[r2SCAN+SOC] ZnTiN2 in I-42d, electrons: thermopower at 600 K for a doping level of 1e+18 cm⁻³ = -545 uV/K, thermopower at 600 K for a doping level of 1e+19 cm⁻³ = -348 uV/K, thermopower at 600 K for a doping level of 1e+20 cm⁻³ = -164 uV/K, thermopower at 600 K for a doping level of 1e+21 cm⁻³ = -46 uV/K
[r2SCAN+SOC] wolframite-type ScNbO₄, p-type carriers: thermopower at 600 K for a doping level of 1e+18 cm⁻³ = 839 uV/K, thermopower at 600 K for a doping level of 1e+19 cm⁻³ = 641 uV/K, thermopower at 600 K for a doping level of 1e+20 cm⁻³ = 443 uV/K, thermopower at 600 K for a doping level of 1e+21 cm⁻³ = 249 uV/K
[r2SCAN+SOC] alpha-Li₇VN₄, p-type carriers: thermopower at 600 K for a doping level of 1e+18 cm⁻³ = 626 uV/K, thermopower at 600 K for a doping level of 1e+19 cm⁻³ = 428 uV/K, thermopower at 600 K for a doping level of 1e+20 cm⁻³ = 236 uV/K, thermopower at 600 K for a doping level of 1e+21 cm⁻³ = 90 uV/K
[r2SCAN+SOC] K₃As in P6₃/mmc, p-type carriers (remark: The undoped crystal's own electrons and holes change the coefficient by 10 μV/K or more up to 10¹⁹ per cm³ at 600 K and up to 10²⁰ at 900 K, and the second set's often at heavier doping and lower temperature too. Those values, of which some even have their sign reversed, hang on the gap, and on giving electrons and holes the same relaxation time. r2SCAN usually makes a gap too narrow. HSE06 gives these bands a gap of 0.71 eV; The holes are so heavy that they may hop rather than move in bands, which the calculation assumes): thermopower at 600 K for a doping level of 1e+18 cm⁻³ = -329 uV/K, thermopower at 600 K for a doping level of 1e+19 cm⁻³ = 424 uV/K, thermopower at 600 K for a doping level of 1e+20 cm⁻³ = 452 uV/K, thermopower at 600 K for a doping level of 1e+21 cm⁻³ = 255 uV/K
[r2SCAN+SOC] shirokshinite (KNaMg₂Si₄O₁₀F₂), p-type carriers (remark: The holes are so heavy that they may hop rather than move in bands, which the calculation assumes): thermopower at 600 K for a doping level of 1e+18 cm⁻³ = 801 uV/K, thermopower at 600 K for a doping level of 1e+19 cm⁻³ = 602 uV/K, thermopower at 600 K for a doping level of 1e+20 cm⁻³ = 404 uV/K, thermopower at 600 K for a doping level of 1e+21 cm⁻³ = 207 uV/K
[r2SCAN+SOC] SrGaAlSe₄ in P4/nbm, p-type carriers: thermopower at 600 K for a doping level of 1e+18 cm⁻³ = 698 uV/K, thermopower at 600 K for a doping level of 1e+19 cm⁻³ = 500 uV/K, thermopower at 600 K for a doping level of 1e+20 cm⁻³ = 302 uV/K, thermopower at 600 K for a doping level of 1e+21 cm⁻³ = 114 uV/K
[r2SCAN+SOC] PtIn₈O₈ in Fm3̄m, p-type carriers (remark: The undoped crystal's own electrons and holes change the coefficient by 10 μV/K or more up to 10¹⁸ per cm³ at 900 K, and the second set's often at heavier doping and lower temperature too. Those values hang on the gap, and on giving electrons and holes the same relaxation time. r2SCAN usually makes a gap too narrow. HSE06 gives these bands a gap of 1.66 eV): thermopower at 600 K for a doping level of 1e+18 cm⁻³ = 792 uV/K, thermopower at 600 K for a doping level of 1e+19 cm⁻³ = 594 uV/K, thermopower at 600 K for a doping level of 1e+20 cm⁻³ = 395 uV/K, thermopower at 600 K for a doping level of 1e+21 cm⁻³ = 192 uV/K
[HSE06+SOC] Ca₂InVO₆ in P2₁/c, p-type carriers: thermopower at 600 K for a doping level of 1e+18 cm⁻³ = 834 uV/K, thermopower at 600 K for a doping level of 1e+19 cm⁻³ = 636 uV/K, thermopower at 600 K for a doping level of 1e+20 cm⁻³ = 438 uV/K, thermopower at 600 K for a doping level of 1e+21 cm⁻³ = 243 uV/K